optB88-vdW gives Ba2ZrPbO6 [Fm-3m] (remark: doubtful) a hole effective mass (harmonic mean over directions) of 1.343 m₀. DFT (PBEsol) gives Sr2SnZrO6 [I4/m] (at the lattice parameters of Sr2SnTiO6) a ⟨dNN⟩ of 2.111 Å and an avg. NN distance at the Zr site (6 neighbors) of 2.032 Å.